First-principles data

cubic C in Fd-3m, +2.4% biaxial strain in the (001) plane | LCBOP (force field) | strain energy E_s 21.98 meV/atom | mean biaxial stress (tension positive) 24.40 GPa
rhombohedral NiCu3 in R-3m, +2% biaxial strain in the (0001) plane | MEAM (force field) | strain energy E_s 8.017 meV/atom | mean biaxial stress (tension positive) 5.218 GPa
monoclinic H2YGaO4 in Pm, -3% biaxial strain in the (001) plane, other dimensions held | PET-MAD-S 1.6 (machine-learned potential) | strain energy E_s 16.72 meV/atom | mean biaxial stress (tension positive) -10.07 GPa
kieserite-type MgH2SeO5 in C2/c, -3% uniaxial strain along [010] | GGA-PBE | strain energy E_s 2.001 meV/atom | uniaxial tensile stress (negative in compression) -1.692 GPa
monoclinic GeSi2O6 in C2, +1.2% uniaxial strain along [001] | rigid-ion Morse (force field) | strain energy E_s 0.442 meV/atom | uniaxial tensile stress (negative in compression) 0.882 GPa
orthorhombic FeCoNi2 in Pmmm, -1% biaxial strain in the (001) plane | SevenNet-l3i5 (machine-learned potential) | strain energy E_s 2.662 meV/atom | mean biaxial stress (tension positive) -3.895 GPa
CuMnO2 in C2/m, +3.6% shear strain between [001] and [010] | MACE-MPA-0 (machine-learned potential) (remark: not the ground state) | strain energy E_s 1.117 meV/atom | shear stress τ 0.821 GPa
In3NPAs in Cm, -0.8% uniaxial strain along [001] | PET-OMAD-S (machine-learned potential) | strain energy E_s 0.268 meV/atom | uniaxial tensile stress (negative in compression) -0.457 GPa